r²SCAN+rVV10 gives the reaction HfCpCl3 → Hf(C5H5)Cl2* + Cl* (opening one of the surface's Si-Si bonds; HfCpCl3 = trichloro(cyclopentadienyl)hafnium) on Si(100)-(2×1) with two H per dimer, one on each dimer atom (1.18 nm² of surface per supercell) a d$_{TS}$(Hf–Si) of the bond formed in the reaction of 2.99 Å, a d$_{TS}$(Cl–Si) of the bond formed in the reaction of 2.25 Å, a Hf–Cl separation at the saddle point for the bond that breaks of 2.73 Å, a Si-Si distance at the transition state, for a bond that the reaction breaks of 2.87 Å and a lower bound on the imaginary frequency of the transition state of 140 1/cm.
optB88-vdW//rev-vdW-DF2 predicts that an adlayer of NH2 on Ir(111) (1.03 nm² cell) has a ΔE$_f$ per adsorbate at 15.5 nm^-2 vs. NH$_3$(g) and H$_2$(g), mean of 0.25 eV.